{"formula": "amorphous In-Zn-O with In:Zn = 1:5", "case": "Zn atom (bonded to 4 O; 3.22 Å from the defect) at an O vacancy holding one H (charge -1; as H on metal; the missing O was bonded to 1 In and 3 Zn; nearest metals Zn at 1.8 Å, Zn at 2.0 Å, Zn at 2.2 Å, In at 2.7 Å and Zn at 3.0 Å)", "xc": "LAK on r²SCAN geometries", "remark": "such values missed their lab check; a learned potential made the glass; it may ionize in a larger cell; metals trap two of the electrons, and in HSE06 such forms are almost never as stable as charge +1; includes a lasting rearrangement of the glass", "zinc-67 quadrupolar coupling C_Q [MHz]": 18.7}
{"formula": "a-In–Ga–Zn–O with cation ratio In:Ga:Zn = 3:1:2", "case": "Zn atom (bonded to 4 O; to 5 O without the defect; 2.07 Å from the defect) at an O vacancy holding one H (charge -1; as H on metal; the missing O was bonded to 1 In and 3 Zn; nearest metals Zn at 1.7 Å, Zn at 1.9 Å, In at 2.0 Å, Zn at 2.1 Å and Zn at 3.3 Å)", "xc": "HSE06 on r²SCAN geometries", "remark": "such values missed their lab check; a learned potential made the glass; it may ionize in a larger cell; metals trap two of the electrons, and in HSE06 such forms are almost never as stable as charge +1", "zinc-67 quadrupolar coupling C_Q [MHz]": -16.1}